Relaxed structures from a DFT study of interstitial H in amorphous In-W-Zn oxide (In:W:Zn = 3:1:2)

They can include metastable forms and reference structures, such as a clean host or a free molecule. Learned potentials proposed many of the starting structures, and made any amorphous part.

A periodic cell (HIn30O95W10Zn20, charge +1), relaxed in r2SCAN:
156
Lattice="12.5605 0 0 0 12.5605 0 0 0 12.5605" pbc="T T T"
Zn 4.679 4.941 0.008
O 11.443 7.287 0.229
In 4.505 11.087 0.227
O 4.715 0.907 0.525
In 1.526 4.642 0.461
Zn 2.736 8.192 0.653
O 0.978 9.28 0.696
O 6.591 11.815 0.688
O 6.489 4.427 0.818
In 10.821 4.716 0.848
O 12.125 0.299 0.938
In 8.039 2.94 1.04
O 9.792 11.742 1.233
O 3.485 4.294 1.448
Zn 5.734 7.921 1.392
W 11.832 8.624 1.359
O 2.061 6.588 1.518
O 4.161 9.219 1.472
In 3.241 2.115 1.574
O 7.517 7.071 1.569
In 1.277 11.455 1.684
O 10.171 2.876 1.858
H 1.272 6.905 2.022
W 6.006 0.272 2.136
O 7.643 1.165 2.092
O 0.266 4.183 2.085
O 10.157 8.933 2.051
O 2.158 0.569 2.503
Zn 11.131 1.275 2.456
O 9.995 5.718 2.456
O 4.728 11.509 2.49
O 12.477 7.557 2.628
O 12.165 10.433 2.552
O 5.092 6.628 2.732
O 5.051 1.798 2.788
In 6.579 5.178 2.836
In 3.319 5.706 3.129
In 8.911 7.523 3.088
O 7.785 3.538 3.162
In 10.092 10.818 3.242
O 2.28 10.422 3.261
O 5.91 9.193 3.444
O 2.466 2.98 3.621
W 4.013 9.761 3.554
O 12.505 2.058 3.7
In 9.758 4.059 3.686
O 10.097 0.298 3.828
W 0.674 3.724 3.824
O 6.753 12.298 3.856
O 1.516 5.472 4.077
O 3.498 8.166 4.099
O 8.68 9.495 4.189
In 8.224 1.314 4.332
O 4.801 4.666 4.389
O 7.478 6.414 4.372
In 1.837 0.924 4.529
O 11.691 4.538 4.521
Zn 5.765 7.516 4.481
Zn 7.012 10.446 4.469
In 4.521 2.665 4.588
In 12.217 6.636 4.572
In 0.536 10.261 4.654
O 10.187 7.146 4.862
O 4.388 10.666 5.048
O 0.697 8.302 5.112
O 9.493 2.745 5.24
O 11.026 10.513 5.181
O 0.399 12.268 5.201
O 6.439 2.324 5.504
O 3.623 1.155 5.64
O 1.187 3.352 5.812
Zn 11.024 12.489 5.761
Zn 8.603 6.218 5.92
In 9.905 8.951 6.047
O 8.638 0.088 6.149
Zn 4.855 5.374 6.207
Zn 4.724 12.127 6.219
O 5.279 7.277 6.368
O 2.009 10.342 6.515
O 6.9 10.471 6.487
O 2.896 5.403 6.744
O 0.247 5.882 6.683
Zn 0.826 7.989 6.941
O 8.394 7.788 7.052
In 10.127 3.042 7.187
W 1.435 4.484 7.242
O 9.491 5.12 7.25
O 6.282 0.379 7.268
O 5.858 4.168 7.317
W 6.444 2.234 7.357
O 11.405 8.134 7.36
O 10.939 1.004 7.517
O 9.563 10.598 7.466
W 8.098 11.569 7.495
Zn 3.756 7.598 7.608
In 6.586 8.564 7.604
Zn 11.134 6.235 7.696
O 1.497 0.519 7.756
O 12.095 3.553 7.829
O 8.059 2.517 7.938
O 3.782 11.986 7.918
W 1.728 11.284 7.978
O 2.477 3.172 8.201
Zn 3.366 1.359 8.306
Zn 0.084 1.692 8.271
O 2.05 7.945 8.294
O 0.055 10.827 8.407
O 4.791 9.055 8.535
O 5.244 2.245 8.776
Zn 11.649 9.245 8.89
Zn 8.801 5.629 9.035
O 7.412 10.145 8.979
O 1.046 5.077 9.105
O 8.334 12.542 9.068
O 4.245 6.359 9.232
Zn 10.053 0.885 9.304
In 5.465 4.713 9.333
In 4.759 10.931 9.443
O 10.044 2.839 9.624
O 10.672 5.895 9.606
O 2.446 10.744 9.617
O 6.942 7.772 9.736
O 9.89 9.202 9.677
In 11.787 4.03 9.992
In 1.787 6.839 10.031
O 7.417 4.899 10.112
O 0.491 2.24 10.152
O 3.159 1.331 10.321
O 0.057 8.29 10.341
W 8.263 9.009 10.337
In 2.439 3.41 10.359
In 4.837 7.931 10.54
O 5.773 12.382 10.514
Zn 8.483 3.262 10.666
Zn 10.934 7.306 10.921
O 4.644 3.708 10.987
In 5.176 1.687 11.106
O 9.93 0.031 11.184
In 1.268 9.897 11.171
O 5.068 9.88 11.243
O 0.053 11.735 11.246
O 2.504 5.295 11.341
O 2.754 8.257 11.287
In 7.685 12.31 11.314
In 1.44 0.753 11.442
O 8.875 7.495 11.353
O 8.08 10.233 11.613
O 7.442 1.895 11.66
O 12.224 4.671 11.944
In 7.577 6.019 12.235
O 5.489 6.758 12.194
O 9.041 4.392 12.292
O 11.167 9.979 12.401
O 1.959 2.526 12.511
O 2.434 11.532 12.46
W 10.978 11.768 12.451

A periodic cell (HIn30O95W10Zn20, charge +1), relaxed in HSE06:
156
Lattice="12.5605 0 0 0 12.5605 0 0 0 12.5605" pbc="T T T"
O 11.453 7.32 0.206
In 4.487 11.076 0.266
In 1.51 4.613 0.441
O 4.718 0.913 0.52
Zn 2.726 8.179 0.66
O 0.977 9.278 0.688
O 6.597 11.849 0.678
O 6.478 4.446 0.816
O 12.118 0.293 0.947
In 10.802 4.689 0.851
In 8.011 2.959 1.054
O 9.804 11.736 1.242
O 3.473 4.261 1.418
Zn 5.716 7.911 1.422
W 11.84 8.62 1.353
O 2.067 6.554 1.505
O 4.147 9.215 1.494
In 3.231 2.094 1.565
O 7.506 7.056 1.598
In 1.278 11.451 1.682
O 10.162 2.872 1.862
H 1.28 6.866 2.004
W 6.013 0.281 2.119
O 7.627 1.198 2.113
O 0.291 4.149 2.086
O 10.176 8.921 2.053
O 10.003 5.713 2.447
O 2.148 0.568 2.494
Zn 11.133 1.277 2.464
O 12.179 10.42 2.545
O 4.753 11.514 2.475
O 12.486 7.546 2.602
O 5.034 1.778 2.78
In 6.596 5.229 2.823
O 5.056 6.617 2.759
O 7.783 3.597 3.137
In 3.319 5.617 3.101
In 8.926 7.522 3.09
In 10.114 10.806 3.243
O 2.293 10.431 3.252
O 5.903 9.195 3.453
O 2.461 2.977 3.624
W 4.019 9.776 3.567
O 12.51 2.061 3.726
In 9.754 4.053 3.669
O 10.106 0.28 3.83
W 0.672 3.719 3.825
O 6.775 12.293 3.825
O 1.52 5.46 4.06
O 3.51 8.221 4.159
O 8.701 9.502 4.176
In 8.245 1.271 4.342
O 4.784 4.649 4.402
O 7.481 6.44 4.371
In 1.852 0.917 4.51
O 11.69 4.543 4.488
Zn 5.75 7.518 4.498
Zn 7.027 10.444 4.464
In 4.536 2.652 4.574
In 12.225 6.636 4.55
In 0.549 10.249 4.639
O 10.202 7.152 4.852
O 4.393 10.707 5.032
O 0.687 8.301 5.099
O 9.473 2.745 5.218
O 11.047 10.502 5.173
O 0.429 12.251 5.169
O 6.431 2.323 5.517
O 3.616 1.166 5.624
O 1.165 3.382 5.814
Zn 11.066 12.479 5.756
Zn 8.605 6.244 5.924
In 9.924 8.951 6.036
O 8.628 0.076 6.155
Zn 4.851 5.365 6.216
Zn 4.713 12.147 6.237
O 5.298 7.27 6.396
O 1.996 10.344 6.538
O 6.919 10.472 6.498
O 0.238 5.883 6.654
O 2.885 5.378 6.767
Zn 0.827 7.976 6.93
O 8.397 7.821 7.031
In 10.125 3.04 7.158
W 1.414 4.5 7.243
O 9.492 5.112 7.238
O 6.292 0.385 7.269
O 5.862 4.166 7.338
W 6.444 2.229 7.357
O 11.409 8.136 7.358
O 10.941 1.026 7.505
O 9.582 10.605 7.459
W 8.118 11.557 7.497
Zn 3.787 7.621 7.639
In 6.602 8.576 7.617
O 1.487 0.511 7.75
Zn 11.136 6.235 7.698
O 12.07 3.569 7.828
O 8.054 2.516 7.928
O 3.765 11.983 7.932
W 1.728 11.288 7.986
O 2.421 3.171 8.211
Zn 3.352 1.368 8.304
Zn 0.094 1.719 8.26
O 2.06 7.921 8.28
O 0.065 10.844 8.419
O 4.821 9.082 8.559
O 5.229 2.233 8.748
Zn 11.65 9.258 8.88
Zn 8.823 5.559 9.035
O 7.466 10.132 8.971
O 1.007 5.114 9.077
O 8.35 12.532 9.059
Zn 10.048 0.911 9.299
In 5.476 4.725 9.337
O 4.278 6.375 9.26
In 4.725 10.945 9.469
O 10.037 2.856 9.642
O 10.671 5.895 9.612
O 2.434 10.746 9.626
O 9.904 9.15 9.709
O 6.938 7.804 9.755
In 11.784 4.034 9.992
In 1.791 6.844 10.02
O 7.416 4.898 10.118
O 0.488 2.249 10.155
O 3.15 1.326 10.324
O 0.078 8.305 10.327
W 8.268 9.008 10.349
In 2.433 3.39 10.351
O 5.789 12.397 10.476
In 4.842 7.95 10.562
Zn 8.475 3.258 10.696
Zn 10.926 7.34 10.898
O 4.644 3.696 10.961
In 5.166 1.676 11.1
O 9.932 0.025 11.203
In 1.268 9.892 11.176
O 2.458 5.262 11.309
O 2.755 8.242 11.288
O 5.034 9.905 11.263
O 0.061 11.739 11.271
In 7.682 12.321 11.297
In 1.432 0.75 11.437
O 8.836 7.511 11.389
O 8.072 10.247 11.594
O 7.43 1.891 11.672
O 12.198 4.64 11.96
O 5.486 6.768 12.204
O 9.015 4.395 12.318
In 7.566 6.029 12.251
O 11.174 9.994 12.414
O 1.954 2.504 12.507
O 2.436 11.534 12.474
W 10.978 11.772 12.465
Zn 4.686 4.922 12.553

A periodic cell (HIn30O95W10Zn20, charge +1), relaxed in r2SCAN:
156
Lattice="12.5605 0 0 0 12.5605 0 0 0 12.5605" pbc="T T T"
Zn 4.611 4.915 0.005
O 11.337 7.379 0.133
In 4.619 10.966 0.109
In 1.494 4.667 0.455
O 4.78 1.05 0.568
Zn 2.742 8.185 0.625
O 0.98 9.283 0.655
O 6.548 11.801 0.665
O 6.42 4.361 0.841
In 10.791 4.707 0.838
O 12.164 0.337 0.922
In 8.011 2.916 1.019
O 9.814 11.814 1.215
W 11.796 8.669 1.299
Zn 5.722 7.875 1.369
O 4.192 9.199 1.429
O 3.439 4.319 1.469
O 2.04 6.609 1.501
In 3.233 2.155 1.594
O 7.465 6.97 1.627
In 1.331 11.437 1.63
O 10.144 2.873 1.838
O 7.601 1.145 2.041
H 1.24 6.941 1.981
O 10.133 8.97 2.017
W 5.948 0.286 2.112
O 0.242 4.18 2.075
Zn 11.118 1.278 2.428
O 9.984 5.711 2.446
O 2.15 0.577 2.467
O 12.431 7.558 2.543
O 12.165 10.452 2.504
O 4.715 11.497 2.467
O 5.071 6.618 2.734
O 4.994 1.767 2.866
In 6.55 5.144 2.851
In 3.287 5.743 3.14
In 8.902 7.525 3.061
O 7.767 3.495 3.162
O 2.283 10.433 3.244
In 10.09 10.851 3.213
O 5.913 9.201 3.446
W 4.025 9.773 3.535
O 2.435 2.974 3.643
O 12.473 2.063 3.687
In 9.732 4.05 3.679
O 10.075 0.329 3.818
W 0.636 3.721 3.822
O 6.732 12.33 3.858
O 1.481 5.485 4.059
O 3.483 8.178 4.061
O 8.682 9.522 4.146
In 8.192 1.328 4.323
O 4.777 4.668 4.391
O 7.483 6.386 4.356
Zn 7.023 10.48 4.444
In 1.845 0.918 4.493
O 11.661 4.546 4.509
In 12.213 6.654 4.513
Zn 5.789 7.509 4.451
In 4.487 2.678 4.634
In 0.534 10.292 4.63
O 10.2 7.171 4.81
O 4.38 10.665 5.041
O 0.657 8.331 5.09
O 11.019 10.56 5.164
O 0.392 12.296 5.179
O 9.462 2.761 5.263
O 6.42 2.313 5.518
O 3.593 1.158 5.678
Zn 11.02 12.548 5.738
O 1.138 3.381 5.806
Zn 8.631 6.203 5.87
In 9.927 8.98 5.994
O 8.668 0.057 6.168
Zn 4.834 5.371 6.209
Zn 4.724 12.134 6.203
O 5.29 7.267 6.328
O 2.002 10.377 6.505
O 6.938 10.473 6.475
O 2.86 5.423 6.715
O 0.195 5.911 6.674
O 8.424 7.824 6.908
Zn 0.781 7.992 6.928
In 10.08 3.104 7.22
W 1.393 4.519 7.228
O 6.295 0.357 7.275
O 5.796 4.132 7.319
O 9.412 5.178 7.296
W 6.425 2.213 7.366
O 11.383 8.165 7.371
O 10.945 1.043 7.504
Zn 3.768 7.612 7.531
In 6.632 8.551 7.538
W 8.122 11.556 7.514
O 9.58 10.561 7.558
Zn 11.062 6.264 7.702
O 1.51 0.512 7.806
O 12.068 3.595 7.829
O 3.825 11.969 7.922
O 8.032 2.517 7.951
W 1.786 11.277 8.004
O 2.438 3.2 8.184
O 2.077 7.957 8.218
Zn 3.351 1.365 8.296
Zn 0.09 1.727 8.26
O 4.834 8.98 8.524
O 0.116 10.83 8.477
O 5.233 2.205 8.795
Zn 11.591 9.32 8.872
Zn 8.585 6.032 8.997
O 7.316 10.153 9.001
O 1.016 5.13 9.097
O 8.33 12.558 9.077
O 4.225 6.331 9.199
Zn 10.073 0.912 9.286
In 5.454 4.683 9.334
O 7.225 7.613 9.427
In 4.905 10.867 9.382
O 10.033 2.866 9.591
O 10.552 5.945 9.627
O 2.559 10.699 9.606
O 9.916 8.873 9.812
In 11.74 4.083 9.976
In 1.875 6.869 9.973
O 7.381 4.924 10.129
O 0.463 2.293 10.153
O 3.121 1.366 10.307
In 2.396 3.446 10.335
O 0.171 8.348 10.26
W 8.244 9.039 10.394
In 4.88 7.862 10.492
Zn 8.474 3.336 10.596
O 5.657 12.323 10.645
Zn 11.163 7.311 10.8
O 4.595 3.712 10.975
In 5.119 1.695 11.105
In 1.336 9.929 11.149
O 10.035 0.165 11.166
O 5.407 9.732 11.189
O 2.484 5.322 11.338
O 2.84 8.287 11.26
O 0.127 11.751 11.268
In 7.666 12.413 11.289
In 1.433 0.8 11.446
O 8.335 10.486 11.45
O 7.419 1.939 11.596
O 8.327 7.782 11.68
O 12.191 4.74 11.929
O 5.439 6.703 12.175
O 9.002 4.395 12.293
In 7.482 5.931 12.275
O 11.176 10.039 12.361
O 2.558 11.496 12.433
W 11 11.832 12.433
O 1.955 2.556 12.514

A periodic cell (HIn30O95W10Zn20, charge +1), relaxed in r2SCAN:
156
Lattice="12.5605 0 0 0 12.5605 0 0 0 12.5605" pbc="T T T"
Zn 4.698 4.922 0.01
In 4.487 11.06 0.243
O 11.479 7.266 0.268
O 4.709 0.892 0.521
In 1.551 4.774 0.467
Zn 2.695 8.113 0.696
O 0.972 9.303 0.717
O 6.579 11.805 0.683
O 6.509 4.439 0.824
In 10.843 4.705 0.846
O 12.146 0.289 0.921
In 8.043 2.941 1.034
O 9.806 11.773 1.232
O 3.534 4.233 1.431
Zn 5.701 7.889 1.37
W 11.864 8.601 1.4
O 2.117 6.534 1.466
O 4.144 9.211 1.49
In 3.221 2.109 1.55
O 7.511 7.092 1.563
In 1.276 11.452 1.678
O 10.165 2.861 1.849
O 10.152 8.95 2.024
W 5.999 0.27 2.128
O 7.63 1.161 2.084
O 0.268 4.152 2.063
Zn 11.133 1.258 2.446
O 2.16 0.561 2.506
O 10.007 5.705 2.458
O 4.715 11.497 2.489
O 12.175 10.453 2.59
O 12.42 7.617 2.735
O 5.038 1.776 2.787
In 6.551 5.167 2.848
O 5.099 6.658 2.773
In 3.267 5.754 3.019
In 8.934 7.52 3.06
O 7.769 3.527 3.159
In 10.097 10.809 3.224
O 2.264 10.446 3.293
O 5.877 9.193 3.511
O 2.454 2.968 3.613
W 4.016 9.785 3.554
O 12.506 2.037 3.691
In 9.743 4.036 3.675
O 10.094 0.283 3.833
W 0.673 3.713 3.792
O 6.748 12.289 3.849
O 1.502 5.451 4.093
O 3.404 8.204 4.137
O 8.683 9.501 4.189
In 8.209 1.305 4.331
O 4.761 4.685 4.362
O 7.508 6.41 4.358
In 1.825 0.944 4.529
O 11.668 4.481 4.508
Zn 5.786 7.492 4.499
Zn 7.02 10.453 4.484
In 4.501 2.684 4.566
In 12.205 6.559 4.555
H 1.842 8.124 4.735
In 0.539 10.341 4.663
O 10.222 7.166 4.86
O 4.36 10.709 5.038
O 0.92 8.269 5.085
O 9.469 2.734 5.244
O 11.063 10.474 5.179
O 0.381 12.322 5.261
O 6.418 2.331 5.493
O 3.61 1.182 5.645
O 1.183 3.353 5.818
Zn 10.994 12.512 5.752
Zn 8.613 6.212 5.91
In 9.878 8.961 6.04
O 8.642 0.079 6.138
Zn 4.806 5.368 6.186
Zn 4.716 12.161 6.215
O 5.289 7.268 6.373
O 1.974 10.359 6.485
O 6.899 10.464 6.491
O 0.213 5.916 6.615
O 2.859 5.434 6.75
O 8.4 7.782 7.047
Zn 0.792 7.884 7.008
In 10.106 3.046 7.19
O 9.484 5.126 7.248
O 6.286 0.381 7.251
W 6.42 2.242 7.345
O 5.819 4.173 7.31
W 1.421 4.473 7.251
O 11.436 8.161 7.313
O 10.923 1.015 7.521
O 9.569 10.603 7.456
W 8.097 11.57 7.496
Zn 3.781 7.602 7.618
In 6.597 8.563 7.614
Zn 11.13 6.237 7.689
O 1.497 0.529 7.792
O 12.084 3.57 7.814
O 8.029 2.534 7.939
O 3.772 11.979 7.906
W 1.716 11.287 7.972
O 2.456 3.203 8.223
Zn 3.356 1.358 8.313
Zn 0.065 1.699 8.265
O 2.08 7.99 8.291
O 0.042 10.841 8.395
O 4.806 9.063 8.542
O 5.209 2.232 8.751
Zn 11.655 9.251 8.886
O 0.972 5.166 9.04
Zn 8.796 5.648 9.04
O 7.432 10.144 8.976
O 8.334 12.552 9.054
O 4.256 6.378 9.232
Zn 10.053 0.895 9.314
In 5.458 4.72 9.333
In 4.75 10.94 9.44
O 10.04 2.857 9.611
O 10.663 5.924 9.597
O 2.436 10.734 9.6
O 6.956 7.775 9.743
O 9.897 9.191 9.654
In 11.786 4.054 9.987
In 1.809 6.856 10.02
O 0.477 2.252 10.138
O 7.414 4.904 10.11
O 3.151 1.312 10.328
O 0.062 8.297 10.334
W 8.281 9.006 10.339
In 2.437 3.373 10.403
O 5.794 12.394 10.475
In 4.837 7.942 10.555
Zn 8.479 3.269 10.662
O 4.662 3.695 10.983
Zn 10.963 7.299 10.954
In 5.176 1.674 11.105
O 9.926 0.023 11.168
In 1.28 9.896 11.187
O 5.079 9.894 11.241
O 0.05 11.734 11.225
O 2.498 5.273 11.261
O 2.758 8.27 11.299
In 7.686 12.307 11.315
O 8.898 7.501 11.361
In 1.41 0.761 11.456
O 8.101 10.237 11.609
O 7.447 1.895 11.661
O 12.235 4.697 11.93
In 7.594 6.026 12.244
O 5.498 6.747 12.186
O 9.054 4.394 12.288
O 11.168 9.982 12.404
W 10.981 11.759 12.436
O 1.932 2.546 12.498
O 2.429 11.531 12.452

A periodic cell (HIn30O95W10Zn20, charge +1), relaxed in HSE06:
156
Lattice="12.5605 0 0 0 12.5605 0 0 0 12.5605" pbc="T T T"
Zn 4.707 4.903 0.002
O 11.488 7.296 0.25
In 4.472 11.05 0.275
O 4.713 0.898 0.517
In 1.54 4.76 0.452
Zn 2.683 8.105 0.702
O 0.969 9.301 0.71
O 6.581 11.834 0.676
O 6.502 4.455 0.822
In 10.826 4.676 0.849
O 12.134 0.281 0.933
In 8.018 2.955 1.047
O 9.814 11.764 1.241
O 3.526 4.198 1.407
O 2.149 6.496 1.448
Zn 5.688 7.877 1.393
W 11.868 8.601 1.395
In 3.212 2.09 1.538
O 4.136 9.21 1.51
O 7.507 7.07 1.592
In 1.274 11.449 1.672
O 10.157 2.854 1.853
O 10.166 8.94 2.029
W 6.003 0.276 2.115
O 7.612 1.19 2.103
O 0.293 4.119 2.063
O 10.013 5.696 2.449
O 2.148 0.562 2.49
Zn 11.136 1.258 2.455
O 4.738 11.499 2.48
O 12.187 10.44 2.583
O 12.424 7.609 2.712
O 5.02 1.755 2.781
In 6.578 5.216 2.834
O 5.076 6.648 2.797
In 3.274 5.684 2.996
O 7.771 3.581 3.137
In 8.952 7.516 3.063
In 10.118 10.797 3.228
O 2.276 10.454 3.279
O 5.869 9.199 3.525
O 2.449 2.962 3.622
W 4.02 9.794 3.564
O 12.508 2.043 3.715
In 9.743 4.027 3.66
O 10.103 0.265 3.839
W 0.675 3.708 3.79
O 6.767 12.286 3.822
O 1.507 5.439 4.073
O 3.41 8.249 4.177
O 8.705 9.508 4.181
In 8.228 1.267 4.341
O 4.748 4.671 4.372
O 7.517 6.434 4.358
In 1.844 0.938 4.504
O 11.669 4.486 4.474
In 12.215 6.555 4.535
Zn 5.781 7.494 4.514
Zn 7.036 10.452 4.48
In 4.515 2.676 4.55
In 0.555 10.334 4.648
H 1.848 8.129 4.731
O 10.241 7.174 4.85
O 4.353 10.738 5.024
O 0.925 8.27 5.066
O 9.451 2.734 5.225
O 11.088 10.463 5.172
O 0.412 12.311 5.223
O 6.41 2.333 5.506
O 3.607 1.19 5.625
Zn 11.037 12.507 5.747
O 1.158 3.387 5.82
Zn 8.619 6.238 5.917
In 9.897 8.961 6.031
O 8.625 0.071 6.145
Zn 4.808 5.36 6.194
Zn 4.704 12.176 6.229
O 5.304 7.262 6.395
O 1.952 10.358 6.508
O 6.91 10.47 6.5
O 0.209 5.921 6.586
O 2.853 5.409 6.771
O 8.401 7.817 7.024
Zn 0.796 7.88 6.993
In 10.105 3.046 7.165
O 9.489 5.12 7.24
O 6.291 0.388 7.254
W 6.419 2.238 7.345
O 5.825 4.171 7.332
W 1.404 4.489 7.253
O 11.441 8.162 7.316
O 9.581 10.612 7.444
O 10.924 1.036 7.509
W 8.111 11.561 7.497
Zn 3.809 7.618 7.649
In 6.608 8.577 7.623
Zn 11.142 6.233 7.694
O 1.488 0.522 7.783
O 12.06 3.585 7.815
O 8.023 2.533 7.929
O 3.754 11.973 7.917
W 1.714 11.292 7.98
O 2.401 3.205 8.234
Zn 3.341 1.364 8.312
Zn 0.072 1.723 8.255
O 2.087 7.965 8.279
O 0.05 10.86 8.412
O 4.832 9.085 8.562
O 5.195 2.223 8.726
Zn 11.653 9.264 8.879
O 0.931 5.205 9.009
Zn 8.819 5.581 9.042
O 7.476 10.134 8.966
O 8.346 12.541 9.047
Zn 10.045 0.918 9.309
In 5.469 4.73 9.339
O 4.288 6.39 9.26
In 4.72 10.95 9.462
O 10.033 2.871 9.628
O 10.664 5.921 9.606
O 2.424 10.736 9.607
O 9.904 9.154 9.681
O 6.952 7.806 9.758
In 11.785 4.056 9.989
In 1.806 6.861 10.011
O 0.471 2.256 10.141
O 7.413 4.903 10.115
O 3.143 1.305 10.329
O 0.077 8.312 10.324
W 8.282 9.006 10.347
In 2.431 3.352 10.403
O 5.802 12.404 10.448
In 4.84 7.957 10.575
Zn 8.472 3.264 10.691
Zn 10.954 7.329 10.936
O 4.659 3.683 10.962
In 5.165 1.663 11.101
O 9.927 0.014 11.187
O 2.446 5.246 11.229
In 1.282 9.89 11.191
O 2.755 8.257 11.298
O 5.043 9.914 11.257
O 0.056 11.736 11.254
In 7.68 12.316 11.3
O 8.863 7.515 11.388
In 1.402 0.758 11.45
O 8.084 10.248 11.59
O 7.436 1.888 11.673
O 12.213 4.668 11.947
O 5.5 6.756 12.195
O 9.032 4.395 12.313
In 7.588 6.033 12.258
O 11.169 9.994 12.418
O 1.932 2.524 12.489
O 2.431 11.529 12.464
W 10.977 11.761 12.451

A periodic cell (HIn30O95W10Zn20, charge +1), relaxed in r2SCAN:
156
Lattice="12.5605 0 0 0 12.5605 0 0 0 12.5605" pbc="T T T"
Zn 4.629 4.927 0.022
In 4.662 10.976 0.068
O 11.305 7.444 0.218
In 1.504 4.716 0.461
O 4.786 1.081 0.586
Zn 2.77 8.197 0.624
O 0.969 9.304 0.64
O 12.525 0.344 0.656
O 6.557 11.826 0.683
O 6.439 4.381 0.847
In 10.797 4.709 0.864
In 8.002 2.919 1.027
O 10.222 12.171 1.316
Zn 5.737 7.888 1.362
W 11.813 8.724 1.359
O 4.216 9.218 1.419
O 3.448 4.359 1.49
O 2.039 6.646 1.509
In 3.241 2.197 1.595
O 7.482 7.002 1.633
In 1.4 11.452 1.635
O 10.117 2.89 1.843
O 0.207 4.215 2.03
H 1.244 6.98 1.996
W 5.944 0.306 2.131
O 7.614 1.146 2.063
O 10.137 9.05 2.063
Zn 10.957 1.234 2.426
O 2.231 0.581 2.483
O 9.975 5.731 2.457
O 12.214 10.485 2.533
O 4.723 11.509 2.471
O 12.447 7.61 2.592
O 5.078 6.63 2.731
O 5.005 1.8 2.88
In 6.55 5.16 2.858
In 8.911 7.561 3.077
O 7.746 3.502 3.179
In 3.283 5.777 3.163
O 2.307 10.428 3.248
In 10.144 10.887 3.263
O 5.939 9.212 3.446
W 4.054 9.781 3.53
O 12.433 2.06 3.559
O 2.407 2.985 3.633
In 9.701 4.077 3.695
W 0.603 3.702 3.784
O 10.032 0.328 3.939
O 6.708 12.352 3.883
O 1.453 5.475 4.027
O 3.504 8.182 4.056
O 8.704 9.555 4.185
In 8.154 1.352 4.376
O 4.765 4.687 4.404
O 7.493 6.402 4.361
In 1.853 0.929 4.486
O 11.648 4.536 4.49
In 12.219 6.648 4.534
Zn 5.796 7.518 4.451
Zn 7.038 10.502 4.455
In 4.475 2.696 4.648
In 0.577 10.297 4.659
O 10.207 7.182 4.828
O 4.398 10.672 5.035
O 0.665 8.327 5.117
O 11.063 10.554 5.201
O 0.396 12.32 5.169
O 9.431 2.799 5.284
O 6.395 2.324 5.55
O 3.583 1.173 5.687
O 1.093 3.35 5.772
Zn 11.034 12.542 5.777
Zn 8.634 6.214 5.882
In 9.945 8.989 6.032
O 8.592 0.123 6.216
Zn 4.823 5.378 6.229
Zn 4.702 12.14 6.208
O 5.289 7.272 6.325
O 2.057 10.399 6.464
O 6.903 10.493 6.477
O 2.846 5.36 6.712
O 0.188 5.877 6.678
O 8.427 7.825 6.936
Zn 0.749 7.975 6.952
In 10.055 3.101 7.238
W 1.373 4.467 7.215
O 6.249 0.37 7.319
O 5.772 4.139 7.345
O 9.396 5.18 7.314
W 6.395 2.221 7.4
O 11.371 8.13 7.406
O 10.933 1.032 7.513
Zn 3.767 7.654 7.498
In 6.636 8.569 7.539
O 9.535 10.591 7.526
W 8.078 11.577 7.533
Zn 11.056 6.232 7.708
O 12.058 3.564 7.832
O 1.461 0.433 7.887
O 3.826 11.965 7.934
O 8.001 2.529 7.985
W 1.79 11.205 8.012
O 2.384 3.131 8.181
O 2.08 7.959 8.205
Zn 3.321 1.321 8.334
Zn 0.079 1.698 8.295
O 0.152 10.638 8.439
O 4.83 8.981 8.511
O 5.205 2.219 8.832
Zn 8.586 6.08 9.016
Zn 11.604 9.165 8.999
O 7.261 10.208 9.005
O 8.304 0.013 9.108
O 1.03 5.098 9.093
O 4.213 6.332 9.197
Zn 10.051 0.904 9.279
In 5.455 4.69 9.361
O 7.188 7.644 9.448
In 4.956 10.867 9.366
O 10.021 2.859 9.593
O 10.562 5.923 9.632
O 2.604 10.634 9.591
O 9.823 9.011 9.742
In 1.964 6.83 9.94
In 11.739 4.051 9.969
O 7.387 4.95 10.139
O 0.434 2.281 10.197
O 3.099 1.357 10.343
O 0.204 8.234 10.332
In 2.386 3.43 10.351
W 8.215 9.077 10.427
In 4.932 7.857 10.476
Zn 8.469 3.354 10.599
O 5.623 12.309 10.703
O 4.594 3.719 10.996
Zn 11.417 6.963 10.962
O 10.063 0.166 11.147
In 5.106 1.701 11.12
In 1.395 9.88 11.132
O 0.129 11.674 11.078
O 5.481 9.711 11.183
O 2.496 5.318 11.338
O 2.887 8.269 11.262
In 7.664 12.432 11.293
In 1.42 0.792 11.512
O 8.311 10.509 11.508
O 7.416 1.952 11.6
O 8.38 7.782 11.666
O 12.157 4.938 11.883
O 5.463 6.705 12.174
O 9.02 4.399 12.298
In 7.513 5.953 12.287
W 11.161 11.875 12.324
O 11.11 10.103 12.416
O 2.585 11.47 12.402
O 1.966 2.624 12.512
